Calculated properties

rev-vdW-DF2 predicts that Re on W's site beside O on Se's site in free-standing monolayer 2H-WSe2 (remark: not checked against measurements) has a formation energy when neutral (from hcp Re, O2 gas, bcc W and solid Se) of -0.11 eV.